crystal; space group; case; method; remark; log10 of the nitrogen solubility (atoms per host atom) at 100 °C; log10 of the nitrogen solubility (atoms per host atom) at 400 °C; log10 of the nitrogen solubility (atoms per host atom) at 800 °C
niobium; #229; Nᵢ defect, p(N₂) = 1 bar, compound formation neglected; RPBE on rescaled r²SCAN geometries; "the same calculation in r2SCAN missed its lab check on heats of solution; beyond the dilute limit, so only a formal value"; 24.3; 11.7; 5.9
Fe; Im-3m; interstitial N, ferromagnetic, under 1 bar each of NH3 and H2, if no compound forms; PBEsol on rescaled RPBE geometries; the same calculation in RPBE missed its lab check on heats of solution; -10.2; -4.8; -2.1
copper; #225; N at a vacancy trap site, equilibrated vacancies, P_NH₃ = P_H₂ = 1 bar, provided no compound phase forms; PBEsol on rescaled r²SCAN geometries; not checked against measurements; -47.0; -25.1; -14.7